Simulation summary

C<sub>10</sub>H<sub>8</sub>CoN<sub>8</sub>O<sub>2</sub> (P-1), (100)-oriented surface, terminated by N over N and 2 C, from the bulk band edges; HSE; E<sub>vac</sub> − E<sub>VBM</sub>: 7.4 eV
zinc-blende Si<sub>0.5</sub>Ge<sub>0.5</sub>, substitutional phosphorus on the germanium site neighboring substitutional phosphorus on the silicon site, alloy in an ordered configuration; r²SCAN (remark: P_Ge–P_Si(+2) can rearrange into a lower defect; P_Ge–P_Si can rearrange into a lower defect; P_Si(+1) can rearrange into a lower defect); binding energy (P<sub>Ge</sub><sup>1+</sup> + P<sub>Si</sub><sup>1+</sup> -> (P<sub>Ge</sub>–P<sub>Si</sub>)<sup>2+</sup>, positive if bound): -0.76 eV
cubic RbCdF3 (Pm-3m), (110) surface, ending in half a plane of F over RbCdF; r²SCAN; half the trace of the surface stress tensor (tensile positive): 0.3 N/m
AgCd2GaS4 (Pmn21), (100) surface, ending in S over 2 Cd, from the bulk band edges; HSE; E<sub>vac</sub> − E<sub>VBM</sub>: 6.6 eV
Cd4Te3S (Pmm2), (010) surface, ending in CdS over CdTe, from the bulk band edges; HSE; E<sub>vac</sub> − E<sub>VBM</sub>: 5.7 eV
C<sub>5</sub>H<sub>9</sub>LiO<sub>2</sub> (P2<sub>1</sub>/c); r²SCAN+rVV10; exfoliation energy: 9.9 meV/Å²; energy per atom required to isolate a layer from the bulk: 6 meV per atom; ionisation energy I of the free-standing layer: 6.38 eV; electron affinity of an isolated layer: 0.66 eV; vertical distance between the top and bottom atoms of a layer: 13.45 angstrom
RbCr<sub>3</sub>S<sub>5</sub> (C2/m), (001)-oriented surface, terminated by a half layer of Cr over S, from the bulk band edges; HSE; electron affinity (EA): 2.7 eV
CaIn<sub>2</sub>As<sub>2</sub> (R-3m), (10-14)-oriented surface, terminated by In over As, from the bulk band edges; r²SCAN+rVV10; electron affinity (EA): 3.2 eV
NiPt (R-3m), (10-11)-oriented surface, terminated by Pt over Ni; r²SCAN; electron work function: 5.2 eV
ilmenite-type LiNbO3 (R-3), (10-17) surface, ending in O over half a plane of Li, O and Nb2O2; r²SCAN; theoretical surface electronic gap: 4.23 eV
ZnDyCsSe3(130) (Cmcm), top layer Zn, then Cs, from the bulk band edges; HSE (remark: 4f levels left out); electron affinity (EA): 2.2 eV
CsCuS4 (P212121), interstitial H; r²SCAN+rVV10 with HSE06 band edges; emission bandwidth at 300 K for electron capture by a center of charge 0: 0.28 eV